First-principles data

formula & symmetry & system & theory & defect's acceptor level, above the valence-band top [eV] & defect's deepest level, from the nearer band edge [eV] \\
\hline
alpha-GaN & - & point defect Mg$_\text{Ga}$ & r²SCAN, against HSE06's band edges & 0.17 & 0.17 \\
beta-Ga$_{2}$O$_{3}$ & C2/m, #12 & point defect Mg$_\text{Ga}$ & r²SCAN, against HSE06's band edges & 1.30 & 1.30 \\
Zr$_{2}$ON$_{2}$ & C2/m, #12 & point defect Pd$_\text{Zr}$ & r²SCAN, against HSE06's band edges & 1.08 & 1.08 \\